Calculated properties

compound & space group & system & method & remark & result \\
\hline
IrNb3 & Pm-3n & neutral Nb vacancy (V_Nb), in the niobium-rich limit & r2SCAN & - & unrelaxed defect formation energy 3.46 eV; change in total magnetization 0.0 Bohr magnetons \\
GaIn2Cu3Se6 & C2 & In vacancy (V_In), under growth conditions most conducive to the defect, on the 2a site at (0, 0.5, 0) & r2SCAN with HSE06 band edges & further charges may be stable & defect formation energy E^f for a mid-gap Fermi level 1.94 eV \\
C20H26MnN4O12S2 (1-10) surface & P-1 & terminated by H2O (out of CH2O), with 2 O (out of HO2), 2 H, H, 2 H (out of CH2), H (out of H2N), C3O (out of C4O), CS, MnC2H3N2O4 (out of MnC2H4N2O4) and CS beneath, from the bulk band edges & HSE06 & - & E_vac − E_CBM 3.83 eV \\
Gd4Zr3O12 & P-1 & neutral Gd vacancy, site 2i at 0.38 0.7 0.87, Gd-rich & r2SCAN & - & energy of formation 13.54 eV \\
MnFeSe4 & P2/m & - & r2SCAN+rVV10 & - & monolayer WF 5.27 eV; net magnetic moment of the monolayer 3.02 μB per formula unit; layer thickness z_max − z_min from atomic coordinates 2.82 Å; lattice strain on going from bulk to free-standing monolayer -1.7 %; interlayer d-spacing of the bulk 5.58 Å; min. interlayer contact length 3.49 Å \\
V4SnS8 (100) surface & F-43m & terminated by 2 S, with 2 S and 2 V beneath, from the bulk band edges & r2SCAN & - & IP 5.42 eV \\
ZrCa6Se8 (100) surface & Fm-3m & Ca2ZrSe4-terminated, with Se beneath, from the bulk band edges & HSE06 & - & E_vac − E_CBM 3.19 eV \\
Mn2BrCl3 & C2/m & - & r2SCAN+U+rVV10 & - & volume 24.0 Å3/atom \\
Ba3Al(BO3)3 & R-3 & self-trapped hole & r2SCAN & - & energy gain upon self-trapping 0.76 eV; level position above the VBM 1.95 eV; lattice distortion energy 1.19 eV \\
Al3Ru4Ti (100) surface & I4/mmm & Al3Ru4Ti-terminated, with Al3Ru4Ti beneath & r2SCAN & - & E_vac − EF 4.73 eV \\
Nb14Ba4O23 & Cmmm & O diffusion via vacancies, path: the easiest & r2SCAN on a learned potential's paths & - & Em 1.01 eV \\
LiLa2OsO6 & P21/c & (001) surface, ending in half a plane of La2O2 over 2 O, LiOs, 2 O, La2O2 and 2 O & r2SCAN & - & isotropic part of the surface stress tensor (positive for tension) 1.1 N/m \\
Ca6GaN5 & P63/mcm & Mg on Ga's site & r2SCAN with HSE06 band edges & further charges may be stable & number of singly occupied orbitals in the 0 charge state 1; number of singly occupied orbitals in the -1 charge state 0.00 \\
zinc blende GaAs & - & interstitial O diffusion, charge state 0 & CCSD(T) embedded in RPA+ & The region's orbitals weren't clearly set apart from the rest in both structures, so the two regions may not be alike & Em (3D) 1.70 eV \\
CaCl2-type PtO2 & - & - & r2SCAN & - & binding energy per atom relative to free atoms (SOC included) 4.26 eV/atom \\
CrDyB4 (100) surface & Pbam & terminated by B (out of DyCrB2), with B, DyCrB (out of DyCrB2) and B beneath & r2SCAN & - & E_vac − EF 4.40 eV \\